First-principles data

Mg2RaS3 in Immm by DFT (r2SCAN) -> volume 23.9 Å³/atom